Compound; Symmetry; Functional; Result
K2PbGeCl6; R3; HSE06; "calculated minimum direct energy gap 3.71 eV; calculated electronic band gap Eg with SOC included 3.02 eV; calculated smallest same-k valence-to-conduction gap with SOC 3.03 eV"
RbPuTe2; P63/mmc; HSE06; calculated minimum direct energy gap 1.87 eV
IrWSe4; Cm; HSE06; calculated minimum direct energy gap 1.29 eV
AcFeTcO6; P312; HSE06; calculated minimum direct energy gap 1.40 eV
La5InS8; I-4; HSE06; "calculated minimum direct energy gap 1.88 eV; calculated electronic band gap Eg with SOC included 1.44 eV"
RbLi2SeCl; I4mm; r²SCAN+rVV10; calculated minimum direct energy gap 3.56 eV
ScRhCl6; C2; HSE06; "calculated minimum direct energy gap 3.49 eV; calculated electronic band gap Eg with SOC included 3.41 eV"
C28H36N2O4S2; P-1; HSE06; "calculated minimum direct energy gap 2.98 eV; calculated electronic band gap Eg with SOC included 2.81 eV"
BiCdBr; Cm; r²SCAN+rVV10; "calculated minimum direct energy gap 1.04 eV; calculated electronic band gap Eg with SOC included 0.26 eV"
C14H10S5; P-1; HSE06; "calculated minimum direct energy gap 3.11 eV; calculated electronic band gap Eg with SOC included 3.00 eV"
CuSeO4; Pnma; HSE06; calculated minimum direct energy gap 4.00 eV
Mn7Si3O14; P21; HSE06; calculated minimum direct energy gap 2.28 eV